First-principles data

[hybrid DFT (HSE06)] KF3 (R-3m, #166): theoretical electronic band gap = 4.64 eV
[DFT (r2SCAN)] Ag3SbS3 (P21/c): average effective mass of the heavier carrier = 1.39 m_0, ⟨m*⟩(heavier carrier)/⟨m*⟩(lighter carrier) = 2.27
[r2SCAN+rVV10] RbAlTe2 (I4/mcm, #140): volume per atom = 34.0 Å³/atom
[r2SCAN+rVV10] Ca3CdBr8 (R-3m, #166): ω_max(Γ) without LO-TO splitting = 264 cm-1, phonon frequency ω of the strongest Raman-active mode with 120 < ω < 400 cm⁻¹ = 138 cm-1, absolute Raman efficiency of the dominant line in the 120–400 cm⁻¹ window = 157.1 10⁻⁹ per cm and steradian, Raman efficiency summed over all non-longitudinal modes between 120 and 400 cm⁻¹ = 225.1 10⁻⁹ per cm and steradian, integrated intensity of the strongest Raman peak between 120 and 400 cm⁻¹ relative to the total above 50 cm⁻¹ (LO modes excluded) = 57 %
[DD-r2SCANH] Li2CaTiO4 (I-42m, #121): theoretical electronic band gap = 7.69 eV
[DFT (r2SCAN)] KLi2Zn2Si2 (R-3m, #166): formation energy = -0.18 eV per atom
[DFT-PBE] LiCu2Si (Fm-3m, #225): formation energy = -0.23 eV per atom
[DFT (r2SCAN)] ThAgAsO (P4/nmm, #129): electron band mass = 0.23 m_0
[HSE06+D3] BaZnBO3 (R-3m, #166): volume per atom = 15.6 Å³/atom
[DFT (r2SCAN)] LiNdTi2O6 (Pmc21): calculated density = 5.06 g cm⁻³, energy relative to competing phases = 13 meV atom⁻¹
[a learned potential, on slabs that it relaxed and DFT didn't] CaAl4 (I4/mmm): area-weighted surface energy of the Wulff shape (MLIP-relaxed slabs, no DFT relaxation) = 0.88 J/m2, percentage area of the dominant form in the equilibrium habit, from slabs optimised with a machine-learned interatomic potential and not DFT = 54 %, equilibrium morphology flatness from MLFF-optimised slabs without DFT re-optimisation = 1, equilibrium crystal shape (ECS) elongation from MLFF-relaxed slabs without DFT relaxation = 1.09, Wulff shape sphericity (MLIP-relaxed slabs, no DFT relaxation) = 0.94
[r2SCAN, of the electrons alone] CuZn2GaS4 (I-42m, #121): real part of the refractive index = 2.509, birefringence = 0.027
[DFT (r2SCAN)] Mg6PdPt (P4/mmm, #123): theoretical electronic band gap = 0.00 eV
[hybrid DFT (HSE06)] Si2AsPCl2 (Pm, #6): theoretical smallest direct gap = 2.86 eV
[r2SCAN+rVV10] KNa4H4F (I4/m, #87): magnetization M = 0.00 μ_B/atom
[r2SCAN+rVV10] TaNbO4Cl2 (P2_1/m, #11): magnetization M = 0.00 μ_B/atom
[r2SCAN+rVV10] Rb2HgTe2 (Cmc2_1, #36): magnetization M = 0.00 μ_B/atom
[r2SCAN+rVV10] LaLuBiO2 (C2/m): formation energy = -2.92 eV per atom
[hybrid DFT (HSE06)] CuAu-ordered Ga2SbAs: formation energy = -0.32 eV per atom
[DFT (r2SCAN)] MgPt5Si (P4/mmm, #123): r2SCAN electron-phonon resistivity at room temperature in the lowest-resistivity direction = 13.13 μΩ cm
[DFT (r2SCAN)] Fe2PtCu (P4/mmm, #123): site magnetic moment (max.) = 3.11 μ_B, magnetization = 1.43 T, abs(P(EF)) = 45 %, E(lowest non-FM order) − E(FM) = 71 meV per magnetic atom
[hybrid DFT (HSE06)] CsZnAs (C2/m, #12): theoretical electronic band gap = 1.77 eV
[r2SCAN, for the best-conducting or the mean polarisation] Sc2PbC MAX phase: photon energy at which the interband ε2 reaches 1 for the best-conducting or the mean polarization = 0.31 eV
[r2SCAN+rVV10] AlCH (P4/nmm, #129): calculated density = 2.05 g cm⁻³, energy relative to competing phases = 143 meV atom⁻¹, atomization energy per atom = 4.70 eV per atom
[r2SCAN with the coupling to phonons] RbIrAs (P4/nmm): Sommerfeld constant γ from r2SCAN = 4.70 mJ/(mol K²)
[DFT (r2SCAN)] caustic soda (NaOH) (Pmn2_1, #31): theoretical electronic band gap = 3.69 eV
[hybrid DFT (HSE06)] CrVO4-type gallium(III) phosphate: formation energy = -2.18 eV per atom [experiment: GaPO4 (trigonal, P3121): formation enthalpy = -1413 kJ/mol, or -2.441 eV/atom]
[isotropic Eliashberg theory in PBEsol] milotaite (PdSbSe): isotropic Eliashberg Tc = 0.1 K [experiment: PdSbSe (pyrite type, Pa-3): superconducting temperature = 1 K]
[HSE06+MBD-FI (on r2SCAN+D4's structures)] Nb2O4(TeO3) (C2, #5), scheme: MBD-FI, parts: layers: exfoliation energy at the HSE06+MBD-FI level = 48.0 meV/Å²
[r2SCAN+rVV10] CaSbTe2 (P4/mmm): magnetization M = 0.00 μ_B/atom
[hybrid DFT (HSE06)] Li2Pt (Fm-3m, #225): theoretical electronic band gap = 0.27 eV
[phonons alone in r2SCAN, at 300 K] Mg2Pd4Si (P4/mmm): electron λ_mfp (300 K, r2SCAN) = 18.9 nm